DFT results

With r2SCAN with HSE06 band edges, we obtain for Li on Ga's site in GaAl3P4 (P-43m) (an ordered alloy, in the growth that favours it most, with chemical potentials relative to the elements of -1.19 eV for Li and -0.94 eV for Ga) (remark: not checked against measurements) a formation energy with Fermi level at valence band top (charge +3) of 2.88 eV, a formation energy with Fermi level at valence band top (charge +2) of 3.19 eV, a formation energy with Fermi level at valence band top (charge -2) of 4.22 eV and a formation energy with Fermi level in mid gap of 1.91 eV. Calculations on a W_{La} center in C-type lanthanum oxide (24d site, 6 oxygen neighbours, average distance 2.45 Å, growth conditions that minimize the formation energy, with tungsten at 0 eV and lanthanum at -3.49 eV relative to the pure elements) with r2SCAN with HSE06 band edges (remark: not checked against measurements) yield a formation energy with Fermi level at valence band top (charge +3) of -7.62 eV, a formation energy with Fermi level at valence band top (charge +2) of -4.42 eV, a formation energy with Fermi level at valence band top (charge +1) of -0.90 eV, a formation energy with Fermi level at valence band top (charge 0) of 2.95 eV, a formation energy with Fermi level at valence band top (charge -1) of 7.25 eV and a formation energy with Fermi level at valence band top (charge -2) of 11.90 eV. With r2SCAN with HSE06 band edges, we obtain for a Ta_{i} center in magnesium aluminate spinel (Fd-3m) (at the chemical-potential limit giving the lowest formation energy, Δμ(Ta) = 0 eV (elemental reference)) (remark: a lower state may be missing; an unsure finite-size correction; not checked against measurements) a formation energy with Fermi level at valence band top (charge +5) of -10.95 eV, a formation energy with Fermi level at valence band top (charge +4) of -8.26 eV, a formation energy with Fermi level at valence band top (charge +3) of -4.62 eV, a formation energy with Fermi level at valence band top (charge -3) of 33.80 eV and a formation energy with Fermi level in mid gap of 6.10 eV. Calculations on a W_{i} center in orthorhombic antimony selenide (at the chemical-potential limit giving the lowest formation energy, Δμ(W) = -0.88 eV (elemental reference)) with r2SCAN+rVV10 with HSE06 band edges (remark: a lower state may be missing; not checked against measurements) yield a formation energy with Fermi level at valence band top (charge +5) of -0.56 eV, a formation energy with Fermi level at valence band top (charge +4) of -0.02 eV, a formation energy with Fermi level at valence band top (charge +3) of 0.60 eV, a formation energy with Fermi level at valence band top (charge +1) of 2.42 eV, a formation energy with Fermi level at valence band top (charge 0) of 3.20 eV and a formation energy with Fermi level at valence band top (charge -1) of 4.22 eV.